Pt$_2$Te$_3$ (R-3m), (0001) face
functional: r²SCAN+rVV10
E$_{vac}$ − E$_F$: 4.67 eV

Hf$_5$N$_4$Sc (C2/m), (11-2) face
functional: r²SCAN
E$_{vac}$ − E$_F$: 3.23 eV

Co$_5$Ga$_6$ (Immm), (001) face
functional: r²SCAN
E$_{vac}$ − E$_F$: 4.50 eV

Co$_2$In$_5$Zr$_4$ (P2/m), (10-1) face, nonmagnetic calculation
functional: GGA-PBEsol
E$_{vac}$ − E$_F$: 4.49 eV

TaRhSi (Pnma), (112) surface
functional: r²SCAN
E$_{vac}$ − E$_F$: 4.67 eV

hexagonal MnPtGa (P63/mmc), (0001) surface
functional: r²SCAN
E$_{vac}$ − E$_F$: 3.76 eV

Ge$_4$Sc$_2$Zr$_3$ (Pnma), (010) face
functional: r²SCAN
E$_{vac}$ − E$_F$: 4.82 eV

AlHfZn$_2$ (P4/mmm), (113) face
functional: GGA-PBEsol
E$_{vac}$ − E$_F$: 4.04 eV

IrNiZr (P6$_3$/mmc), (21-30) face, nonmagnetic calculation
functional: r²SCAN
E$_{vac}$ − E$_F$: 3.94 eV

MgPd$_6$Sn (P4/mmm), (100) face
functional: r²SCAN
E$_{vac}$ − E$_F$: 4.69 eV

In$_4$Pt$_4$Y (P6$_3$/mmc), (11-20) face
functional: r²SCAN
E$_{vac}$ − E$_F$: 4.34 eV

Al$_3$Nb$_4$Re (I4/mcm), (110) face
functional: r²SCAN
E$_{vac}$ − E$_F$: 4.19 eV